Task: estimate the HSE06-D3(BJ)//r2SCAN+rVV10 result for the etch step COF2(g) → COF (on 1 O and 2 Sr) + F (on 3 Sr and 1 Ti) (COF2 breaking its C-F bond) on clean SrO-terminated (001) surface of tetragonal SrTiO3 (periodic surface cell, 1.21 nm² in area) (remark: not checked against measurements).
Answer: ΔE from the separated reactants to the product -3.94 eV

Task: estimate the rev-vdW-DF2 result for the reaction AlH* → Al* + H* on Co(0001) (remark: this method puts whole depositions too far uphill).
Answer: ΔE of reaction with adsorbates at infinite separation -0.13 eV

Q: What does optB88-vdW//rev-vdW-DF2 give for the reaction CH2C* → CH2* + C* on Ni/Si-terminated NiSi(111) (remark: not checked against measurements; the surface itself rearranges)?
A: The ΔE of reaction with adsorbates at infinite separation is 0.37 eV.

Q: What does optB88-vdW//rev-vdW-DF2 give for CH3NCCH2_ad → CH3NCCH_ad + H_ad on the (010) facet of ScSi terminated by both Sc and Si (axis lengths c < a < b) (remark: not checked against measurements)?
A: The ΔE of reaction with adsorbates at infinite separation is -0.21 eV.

Task: estimate the rev-vdW-DF2//r2SCAN+rVV10 result for the etch step *Ir + *O → IrO(g) (the Ir is an adatom, and takes O from the terrace) on Ir(111) whose terrace holds 1.0 O atoms per nm² (periodic surface cell, 1.02 nm² in area) (remark: not checked against measurements; its electronic state is in doubt).
Answer: reaction energy to the adsorbed products, before desorption -0.07 eV and ΔEr to the lowest-energy adsorbed product found -1.21 eV

Task: estimate the r2SCAN+rVV10//rev-vdW-DF2 result for the reaction PF* → F* + P* on Al/Ni-terminated NiAl(110) (remark: not checked against measurements).
Answer: ΔE of reaction with adsorbates at infinite separation -0.60 eV

Q: What does r2SCAN+rVV10//rev-vdW-DF2 give for the bond scission of adsorbed CH3C(CH2)CH3 that gives CH3C(CH2)CH2* and H* on copper (111) (remark: not checked against measurements)?
A: The ΔE of reaction with adsorbates at infinite separation is 0.24 eV.

Task: estimate the r2SCAN+rVV10 result for the reaction GeH3* + H* → GeH2* + H2(g) (elimination from an adsorbed fragment; the group's H leaves with the other site's H) at neighbouring atoms of two dimers in one row (Ge-GeH3 and Ge-H) on otherwise H-covered Si(001)-2×1 (2.36 nm² cell) (remark: not checked against measurements).
Answer: ΔE_rxn (separated products) 0.90 eV, reaction energy to the adsorbed products, before desorption 0.89 eV and E_des (product) 0.01 eV

Q: What does ωB97M-V//r2SCAN+rVV10 give for the reaction Ru(tmm)(CO)3 → Ru(tmm)(CO)2* + CO (Ru(tmm)(CO)3 = tricarbonyl(trimethylenemethane)ruthenium) at a full inhibitor layer of acetic acid (bound by AcOH + OH* → C2H3O2* + H2O; 0.7 per nm²) on SiOCH, modeled as methylated amorphous SiO2 with 2.8 Si-CH3 and 1.4 OH per nm² (1.45 nm² of surface per supercell) (remark: not checked against measurements; one patch of a glass that a learned potential made; the slab may have a lower form)?
A: The energy of the adsorbed products relative to the separated reactants is 0.59 eV and the E(separated products) − E(separated reactants) is 0.75 eV.

Q: What does rev-vdW-DF2 give for the reaction AlH(CH3)2* → Al(CH3)2* + H* on Al/Sc-terminated Al3Sc(111) precovered with 16.4 Al per nm² (1.16 nm² cell) (remark: this method puts whole depositions too far uphill; the surface itself rearranges; the layer rearranges into a lower form than its reference; an adsorbed state may be short-lived)?
A: The ΔE of reaction with adsorbates at infinite separation is 0.19 eV.

Task: estimate the HSE06-D3(BJ)//r2SCAN+rVV10 result for the reaction GeH3CH3(g) → GeH2CH3* + H* (dissociative adsorption) at neighbouring atoms of two dimers in one row (bare Si and bare Si) on clean Si(001)-2×1 (2.36 nm² cell) (remark: not checked against measurements; other bonds change too; the product isn't quite the equation's).
Answer: ΔE_rxn from the separated reactants to the product -2.08 eV

Task: estimate the r2SCAN+rVV10 result for the etch step HBr(g) → Br (on 4 Ni) + H (on 4 Ni) (HBr breaking its H-Br bond) on bare Ni(100) surface (periodic surface cell, 0.96 nm² in area) (remark: not checked against measurements).
Answer: ΔE from the separated reactants to the product -2.94 eV

Q: What does optB88-vdW//rev-vdW-DF2 give for SiF2N(CH3)2(ads) → SiFN(CH3)2(ads) + F(ads) on Si-terminated TaSi2(10-12) (remark: not checked against measurements)?
A: The ΔE of reaction with adsorbates at infinite separation is 0.64 eV.

Task: estimate the RPBE//rev-vdW-DF2 result for the reaction HCl* + O* → OH* + Cl* on Co/Si-terminated CoSi(100) (remark: not checked against measurements).
Answer: ΔE of reaction with adsorbates at infinite separation -1.27 eV

Q: What does RPBE//rev-vdW-DF2 give for the dissociation of adsorbed MoOCl2 into adsorbed MoCl2 and O on Mo/Si-terminated tetragonal MoSi2(110) (remark: this method puts whole depositions too far uphill)?
A: The ΔE of reaction with adsorbates at infinite separation is 0.00 eV.

Task: estimate the rev-vdW-DF2//r2SCAN+rVV10 result for the reaction [C2H3O2]* + Hf(OtBu)4 → OtBu* + [C2H3O2]Hf(OtBu)3* (Hf(OtBu)4 = tetrakis(tert-butoxo)hafnium) at a full inhibitor layer of acetic acid (bound by AcOH + OH* → C2H3O2* + H2O; 6.7 per nm²), less one molecule per cell, on amorphous HfO2 with 6.7 OH per nm² (1.19 nm² cell) (remark: not checked against measurements; one patch of a glass that a learned potential made; other bonds change too).
Answer: energy of the adsorbed products relative to the separated reactants -0.29 eV